Computed values

single water molecule incorporated molecularly or as two hydroxyl groups in amorphous InGaZnO$_4$ with a low density of 5.53 g cm⁻³, at a site beside a void where it rests at charge 0 as two hydroxyls, with O bonded to In at 2.14 Å, In at 2.21 Å, In at 2.26 Å, and O bonded to In at 2.14 Å, In at 2.20 Å by r2SCAN meta-GGA (remark: a learned potential made the glass; not checked against measurements, and a related check on crystals missed; one site in one model; includes a lasting rearrangement of the glass) → dissociation energy ΔE$_{diss}$ (intact molecule → two hydroxyls) -0.58 eV